Simulation summary

When triclinic copper tungstate (at p = 1.5 GPa) is calculated with PBEsol, the DOS near E_F (about ±0.4 eV) is 0.436 states/eV per atom. When tetragonal Ta2Au3 (space group I4/mmm) (under uniaxial strain of +2% in the [100] direction, other dimensions fixed) is calculated with vdW-DF3-opt1, the DOS near E_F (about ±0.2 eV) is 0.630 states/eV per atom. When triclinic Sc2W2BC2 (space group P1) is calculated with SevenNet-0 (machine-learned potential) (remark: without LO-TO splitting), the highest phonon wavenumber at q = 0 (without LO–TO splitting) is 619 cm⁻¹. We ran GW (G0W0@PBE) on rhombohedral Sc6TeO12 (space group R-3) (at p = 8 GPa) and found that its onset of the high-absorption region (α ≥ 10/μm) is 6.807 eV, its reflectivity at 589 nm is 10.87 %, its refractive index at 589 nm is 1.984, its optical constant k at λ = 589 nm is 0.000, its refractive index at 193 nm is 2.474 and its optical constant k at λ = 193 nm is 0.100. We ran r²SCAN on trigonal BaScO6I (space group P312) and found that its electron effective mass is 0.67 m_0. We ran HSE06 on monoclinic HfNb2Si3Ge3 (space group C2) and found that its average volume per atom is 16 Å³ per atom. We ran optB86b-vdW+SOC on orthorhombic dimanganese nitride (Mn2N) (space group Pnnm) (+2% (001) biaxial strain) and found that its DOS near E_F (about ±0.2 eV) is 0.679 states/eV per atom, its maximum local spin moment is 2.201 μB and its largest magnitude of the atomic orbital moment μ_L is 0.012 μB. In the lab, unstrained Mn2N (orthorhombic, Pbcn) shows an ordered moment of 1.6 μB (for Mn, 120 K). We ran DD-r2SCANH on cubic ordered Zr0.75Ti0.25O2 (space group P-43m) (at p = 5 GPa) and found that its calculated smallest valence-to-conduction band gap at the same k-point is 5.627 eV. When C6H4N2O4 (space group P21/c) (at 4.5 GPa) is calculated with HISS, the calculated smallest valence-to-conduction band gap at the same k-point is 3.413 eV. We ran HSE06 on rhombohedral LiFeC2O6 (space group R-3) (remark: not the ground state) and found that its magnetic moment is 0.5 Bohr magnetons per atom. We ran rev-vdW-DF2 on triclinic C14H8AuP6O2 (space group P-1) (at p = 3 GPa) and found that its calculated E_gap is 0.0 eV. We ran LDA on cubic molybdenum monocarbide (MoC) (space group F-43m) (remark: doubtful: it includes the strain energy of another functional's geometry) and found that its ΔE relative to the WC-type structure is 701.1 meV/atom.